Simulation summary

Formula  Space group  Case  Functional  Calculated lowest direct bandgap [eV]
SrCaMgAsSb  Cmc2_1  -  HSE  1.732
CaHfGeO5  C2/c  +3% biaxial strain parallel to (001)  HSE  5.398